First-principles data

Q: What does SevenNet-0 (machine-learned potential) give for tetragonal Cu₈AuAgCa₄As₆ in I4̄2m?
A: The energy of formation is -0.47 eV per atom.

Q: What does HLE16 give for the (11-20) surface of InAlAsSb in P3m1 (6.5 Å film)?
A: The ionization potential is 6.12 eV.

Q: What does SCAN give for Mo substituting for Ta in cubic potassium tantalum ruthenium oxide K₂TaRuO₆ in Fm3̄m (1/4 substitution) (remark: not the ground state; doubtful: the run may have ended in a false, metastable or unconverged electronic or spin state)?
A: The density of states within about 0.4 eV of the Fermi level is 0.494 states/eV per atom, the net spin moment of the cell is 0.000 μB and the largest spin moment on one atom is 0.000 μB.

Task: estimate the PBEsol result for Nb8CuNi3Al12 in R-3m.
Answer: energy of formation -0.48 eV per atom

Task: estimate the AM05 result for Pd3AgAu4In4 in P3m1 (remark: doubtful: it includes the strain energy of another functional's geometry).
Answer: energy of formation -0.26 eV per atom

Q: What does PBEsol give for ZrCo2P2 in I4/mmm?
A: The transverse speed of sound in a polycrystal is 3.928 km/s and the elastic Debye temperature is 562.4 K.

Task: estimate the optB88-vdW result for a (112̄0)-oriented surface of hexagonal intermetallic SrGa₅ in P6/mmm (11.4 Å thick layer).
Answer: work function 3.58 eV

Task: estimate the PBEsol result for a neutral missing Sn atom (site 1 of 2) in tetragonal intermetallic USn₃ in P4/mmm (32-atom supercell).
Answer: mean outward shift of the defect site's first shell of neighbours -0.055 Å and largest shift of a host atom 0.127 Å

Task: estimate the PBEsol result for a (001)-oriented surface of orthorhombic intermetallic Ti₅Co₆Cu in Immm (12.1 Å thick layer).
Answer: calculated band gap 0.00 eV

Q: What does rVV10 give for a sheet of ZrTeHI in R3m (1 layer)?
A: The calculated smallest direct gap is 1.719 eV.

Q: What does EAM (force field) give for a (010)-oriented surface of orthorhombic intermetallic PtAg in Pmmn (11.8 Å thick layer) (remark: doubtful: the cells may differ in a second way, such as a distortion that only some of them made, so their differences needn't come from the stated change)?
A: The surface energy is 1.46 J/m².

Q: What does PBEsol give for a (001)-oriented surface of orthorhombic molybdenum cobalt germanide MoCoGe in Pnma (6.9 Å thick layer)?
A: The surface energy is 2.61 J/m².

Q: What does r2SCAN give for tetragonal intermetallic Fe₃Pt₂Ni in P4/mmm?
A: The volume is 13.1 Å³ per atom.

Task: estimate the TPSS result for a (001)-oriented surface of Ruddlesden-Popper strontium orthotitanate (12.5 Å thick layer).
Answer: ionization potential 4.03 eV

Task: estimate the PBEsol result for the (001) surface of Co2PtNi8 in C2/m (16.1 Å film).
Answer: net moment 0.83 μB per atom

Task: estimate the BEEF-vdW result for Ge substituting for Si in orthorhombic copper zinc silicon sulfide in Pmn2₁ (1/4 substitution) (remark: doubtful: it includes the strain energy of another functional's geometry).
Answer: substitution energy 0.89 eV

Q: What does PET-OMat-S (machine-learned potential) give for tetragonal intermetallic Co₃Ni₂Al₅ in P4/mmm?
A: The energy of formation is -0.62 eV per atom.

Q: What does TASK give for a (001)-oriented surface of monoclinic scandium selenide ScSe₂ in C2/m (20.9 Å thick layer)?
A: The ionization potential is 5.22 eV.

Task: estimate the r2SCAN result for the (110) surface of Mg3HfAu4 in P4/mmm (4.6 Å film).
Answer: mean distance to the nearest neighbour 2.776 Å, distance between the film's outermost nuclei 2.718 Å and shortest distance between two atoms 2.756 Å

Task: estimate the MACE-MPA-0 (machine-learned potential) result for tetragonal Sn₄MnTeSe₄ in I4/m.
Answer: volume 27.3 Å³ per atom

Q: What does LDA give for Ge substituting for Ir (site 1 of 2) in orthorhombic intermetallic TaIr in Pmma (1/12 substitution)?
A: The density of states within about 0.4 eV of the Fermi level is 0.731 states/eV per atom.

Task: estimate the r2SCAN result for Sb substituting for Si in chalcopyrite ZnSiP2 in I-42d (1 in 8).
Answer: lattice constant a 5.417 Å, lattice constant c 10.60 Å, mean distance from the doped site to its 4 nearest neighbours 2.557 Å and change in volume per atom 2.769 %

Task: estimate the r²SCAN+rVV10 result for a neutral missing Ni atom (site 3 of 5) in orthorhombic intermetallic IrNi₅ in Amm2 (36-atom supercell, Ni-rich conditions).
Answer: defect formation energy 1.42 eV

Task: estimate the PBEsol+DMFT result for P substituting for O in tetragonal molybdenum(VI) tetrachloride oxide in I4 (1/4 substitution).
Answer: largest lasting moment of a d shell in the paramagnet 0.455 μB and largest instantaneous moment of a d shell 1.730 μB